Crystal & Symmetry & System & Functional & Remark & Highest phonon wavenumber at q = 0 (without LO–TO splitting) [cm-1] \\
\hline
RbCdSbBr3Cl3 & P1, no. 1 & -0.8% [100] uniaxial strain & r2SCAN & without LO-TO splitting & 229 \\
Pb2HfO4 & P42/mbc & - & MACE-MPA-0 (machine-learned potential) & without LO-TO splitting & 606 \\
ZnHgPb2O6 & R3 & - & PBEsol & without LO-TO splitting & 549 \\
SnSb$_{2}$Se$_{2}$Te$_{2}$ & R3m, #160 & - & r2SCAN+rVV10 & without LO-TO splitting & 181 \\
In3AlP2 & Ibam & - & PBEsol & without LO-TO splitting & 422 \\
IBr & Cmcm, #63 & using the ICl cell parameters & rVV10 & doubtful: it relaxed to a cell whose proportions differ from the given one's by over 8%; without LO-TO splitting & 185 \\
Pt4Ag & R-3m & - & r2SCAN & without LO-TO splitting & 176 \\
Li2NaInCl6 & R3 & -1.6% biaxial strain in the (10-10) plane & PET-OMat-S (machine-learned potential) & without LO-TO splitting & 273 \\
Au$_{2}$CaSiSTe$_{3}$ & Cm, #8 & - & HSE06 & without LO-TO splitting & 484 \\
CMo2 & P-3m1 & +0.75% biaxial strain in the (10-10) plane & r2SCAN & without LO-TO splitting & 600 \\
AgLiZr & P4/nmm, #129 & - & MACE-MPA-0 (machine-learned potential) & without LO-TO splitting & 326 \\
BiCdRbF$_{6}$ & P312, #149 & - & r2SCAN & without LO-TO splitting & 424 \\
Co$_{4}$IrSc & F$\bar{4}$3m, #216 & - & r2SCAN & without LO-TO splitting & 335 \\
Ga$_{2}$InNSb$_{2}$ & Cm, #8 & - & PET-OMat-S (machine-learned potential) & without LO-TO splitting & 518 \\
Tl$_{2}$CsI$_{3}$ & P$\bar{3}$m1, #164 & - & HSE06 & without LO-TO splitting & 78 \\
L12 Cu$_{3}$Al & - & - & optB88-vdW & without LO-TO splitting & 303 \\
TiB$_{3}$N$_{4}$ & Pm, #6 & - & PET-OMAD-S (machine-learned potential) & without LO-TO splitting & 1224 \\
TaSi & Pnma, #62 & [001] axis strained uniaxially by +1% & PBEsol & without LO-TO splitting & 443 \\
WGe & P4/nmm, #129 & - & WC & without LO-TO splitting & 221 \\
B2 GaCo & Pm$\bar{3}$m, #221 & under biaxial strain of +1% in the (111) plane & MACE-MPA-0 (machine-learned potential) & without LO-TO splitting & 213 \\
ZnPb$_{4}$S$_{4}$Te & Imm2, #44 & - & PET-MAD-S 1.6 (machine-learned potential) & without LO-TO splitting & 268 \\
AuCaSrSb & F$\bar{4}$3m, #216 & - & MACE-MPA-0 (machine-learned potential) & without LO-TO splitting & 142 \\
cubic Laves phase Co$_{2}$Ti & - & strained +3.6% in shear between [001] and [110] & r2SCAN & without LO-TO splitting & 387 \\
stannite HgCu$_{2}$GeS$_{4}$ & - & [110] axis strained uniaxially by -2.25% & PBEsol & without LO-TO splitting & 372 \\
BaPtCdSn2 & Imm2 & - & MACE-MPA-0 (machine-learned potential) & without LO-TO splitting & 158 \\
CsK2AsO4 & I-42m & - & r2SCAN & without LO-TO splitting & 789 \\
WV$_{4}$Zr & F$\bar{4}$3m, #216 & - & PBEsol & without LO-TO splitting & 353 \\
ZrNi2Si2 & I4/mmm & - & r2SCAN & without LO-TO splitting & 492 \\
Zr2NiAl & Pmm2 & - & HSE06 & without LO-TO splitting & 349 \\
PdNiCo$_{2}$Zr$_{2}$ & C2/m, #12 & - & PBEsol & without LO-TO splitting & 328 \\
Au$_{2}$BaO$_{4}$ & I4$_{1}$/a, #88 & [001] axis strained uniaxially by -1.2% & r2SCAN+D3(BJ)-ATM & without LO-TO splitting & 638 \\
InPdZr$_{2}$ & P4/mmm, #123 & - & SevenNet-l3i5 (machine-learned potential) & without LO-TO splitting & 147 \\